Simulation summary

compound & space group & case & method & remark & result & measured \\
\hline
HfZrO4 & Pc & - & SevenNet-0 (machine-learned potential) & - & E_f -3.49 eV per atom & - \\
indium nitride & - & - & GGA-PBEsol & - & E_f -0.04 eV per atom & formation enthalpy = -21 kJ/mol (wurtzite, 298 K) \\
L12 MnZn₃ & - & - & GGA-PBE & not the ground state & a 3.816 Å & a = 3.85 Å (L1_2, alpha, stable below 320 C) \\
sodium bismuth sulfide (100) surface & Fdd2 & 9.9 Å slab & HSE06@PBE & - & E_vac − E_VBM 5.16 eV & - \\
MoGeSi (110) surface & I4mm & 9.2 Å slab & GGA-PBEsol & - & surface energy 2.17 J m⁻² & - \\
zinc-blende SiGe & F-43m & - & CHGNet 0.3.0 (machine-learned potential) & - & Γ-point frequency of the computational cell's topmost phonon branch 238.6 1/cm; ΔH_mix from the Fd3̄m end members Ge and Si -28.43 meV atom⁻¹ & - \\
InGaAsSb & P3m1 & S substituting for As (SAs), site fraction 1/9 & LDA & - & DOS within ~0.4 eV of E_F 0.182 states/eV per atom & - \\
GeSi2 & P3m1 & (11-20) surface, 3.9 Å film, hydrogen-capped & HSEsol & - & calculated band gap 2.82 eV & - \\
Ge₅C & I4̄m2 & Ga substituting for C (GaC), site fraction 1/5 & r²SCAN & - & a 3.807 Å; lattice parameter c 16.19 Å; mean distance between the dopant and its 4 nearest neighbours 2.519 Å; atomic volume change ΔΩ/Ω_0 3.593 % & - \\
magnesium zinc oxide MgZn₂O₃ & Ama2 & - & rigid-ion Morse (force field) & - & V/N 14.5 Å³/atom & - \\
CoAgCu₂ intermetallic & P3m1 & - & GGA-PBEsol & - & net magnetic moment μ 0.41 μB per atom & - \\
hafnium silicide Hf₃Si₂ & P4/mbm & (100) surface, 14.0 Å slab & r2SCAN+rVV10 & doubtful: it includes the strain energy of another functional's geometry & surface energy 2.74 J m⁻² & - \\
indium gallium aluminum nitride InGa₂Al₅N₈ & P4̄2m & Sn substituting for Al (SnAl) (site 2 of 2), site fraction 1/10 & r²SCAN & doubtful: it includes the strain energy of another functional's geometry & ΔE_sub 5.60 eV & - \\
Yb₂SO & P4/mmm & - & revTPSS & - & V/N 18.0 Å³/atom & - \\
potassium bromide & R3̄m & Se substituting for Br (SeBr), -2.4% biaxial strain in the (111) plane, 1/16 doping & PBE+D3 & doubtful: it includes the strain energy of another functional's geometry & ΔE_sub 3.47 eV & - \\
CsRbH2 & R-3m & - & HSE06 & - & calculated width of the largest electronic gap close to E_F 3.463 eV; calculated occupied-unoccupied gap 3.463 eV & - \\